Simulation summary

CoPt₇ (I4/mmm), (001) biaxial strain, ε = +0.8% by PBEsol -> strain normal to the (001) plane -0.945 %
Ba₂SnGeO₆ (P4/mmm), (001) biaxial strain, ε = +2.4% by PBEsol -> strain normal to the (001) plane -1.442 %
SrMg₆Al₂ (P4/mmm), (001) biaxial strain, ε = -0.75% by r2SCAN -> strain normal to the (001) plane 0.728 %
Fe₄CoGa₅ (P4/mmm), (001) biaxial strain, ε = +2% by PBEsol -> strain normal to the (001) plane -2.215 %
BeHg₄Te₅ (I4̄), (001) biaxial strain, ε = +1.6% by r2SCAN -> strain normal to the (001) plane -2.001 %
SnSi₄ (I4̄m2), (001) biaxial strain, ε = +2% by r2SCAN -> strain normal to the (001) plane -1.556 %
MgFePd₆ (P4/mmm), (001) biaxial strain, ε = +1% by PBEsol -> strain normal to the (001) plane -1.395 %
LaFe4Al8 (I4/mmm), -2.25% biaxial strain in the (001) plane by PBEsol -> strain normal to the (001) plane 0.944 %
Ag₂AlGaSe₄ (I4̄), (001) biaxial strain, ε = -0.8% by r2SCAN -> strain normal to the (001) plane 1.170 %
Fe₈Ag (I4/mmm), (001) biaxial strain, ε = -2.4% by PBEsol -> strain normal to the (001) plane 3.804 %
Sr3Zn (P4/mmm), +3% biaxial strain in the (001) plane by r2SCAN -> strain normal to the (001) plane -2.695 %
Ti₆ZnSn (P4/mmm), (001) biaxial strain, ε = +1.5% by r2SCAN -> strain normal to the (001) plane -1.658 %
Sc3IrZn2 (I4/mmm), +1% biaxial strain in the (001) plane by r2SCAN -> strain normal to the (001) plane -0.952 %
ZnHg4Se2Te3 (I-4m2), -1% biaxial strain in the (001) plane by r2SCAN -> strain normal to the (001) plane 1.363 %
TiCoCu (I4mm), (001) biaxial strain, ε = +0.8% by PBEsol -> strain normal to the (001) plane -0.836 %
YAlO2S (P4mm), -3.6% biaxial strain in the (001) plane by HSE06 -> strain normal to the (001) plane 2.514 %
ZrCd₂ (I4₁/amd), (001) biaxial strain, ε = -2.25% by r2SCAN -> strain normal to the (001) plane 3.130 %
Zr2CrAg (P4/mmm), +1% biaxial strain in the (001) plane by r2SCAN -> strain normal to the (001) plane -1.625 %
MnPd5As (P4/mmm), -3% biaxial strain in the (001) plane by PBEsol (remark: not the ground state) -> strain normal to the (001) plane 3.699 %
CeFeSi (P4/nmm), (001) biaxial strain, ε = +1.5% by PBEsol -> strain normal to the (001) plane -1.001 %
ScMnPt₂ (P4/mmm), (001) biaxial strain, ε = -2.4% by PBEsol -> strain normal to the (001) plane 2.402 %
KAlSe₂ (I4/mcm), (001) biaxial strain, ε = -1.2% by HSE06 -> strain normal to the (001) plane 0.233 %
RuCo₂CuAl₄ (I4/mmm), (001) biaxial strain, ε = +1.5% by r2SCAN -> strain normal to the (001) plane -1.924 %
Co₂Ni₉As (P4/mmm), (001) biaxial strain, ε = -1.6% by PBEsol -> strain normal to the (001) plane 1.841 %
InAl₄As₄Sb (I4̄m2), (001) biaxial strain, ε = +2.4% by HSE06 -> strain normal to the (001) plane -2.421 %
Mn2Au3 (I4/mmm), +2% biaxial strain in the (001) plane by PBEsol -> strain normal to the (001) plane -2.021 %
MgMnSe₂ (P4̄m2), (001) biaxial strain, ε = -1% by PBEsol -> strain normal to the (001) plane 1.499 %
Nb₂Se (P4/nmm), (001) biaxial strain, ε = -2% by r2SCAN+D3(BJ) -> strain normal to the (001) plane 1.670 %
VFe₈ (I4/mmm), (001) biaxial strain, ε = +1.5% by PBEsol (remark: doubtful) -> strain normal to the (001) plane -1.464 %
niobium dioxide (I4₁/amd), (001) biaxial strain, ε = -1.5% by r2SCAN -> strain normal to the (001) plane 0.510 %
PtZn₈ (I4/mmm), (001) biaxial strain, ε = +1% by r2SCAN -> strain normal to the (001) plane -1.365 %
PrMo₂Si₂C (P4/mmm), (001) biaxial strain, ε = -2.25% by r2SCAN -> strain normal to the (001) plane 1.400 %